Nd₅Ge₃C in C2/m; DFT-r2SCAN (remark: 4f moments left out; the magnetic order is undecided); net magnetization: 0.04 μ_B/atom
RaTaS₃ in P6₃/mmc; r2SCAN+rVV10; bulk modulus B0: 56 GPa
SrCd₂Cl₆ in Pbcn; G0W0@r2SCAN, before the exciton; calculated QP gap Eg (G₀W₀, no e–h interaction): 5.73 eV
HgGa₄As₄S in R3m, native Ga interstitial; a hydrogen-like model (on r2SCAN's band mass) (remark: a hydrogen-like estimate); DD-RSH-CAM donor ionization energy: 0.00 eV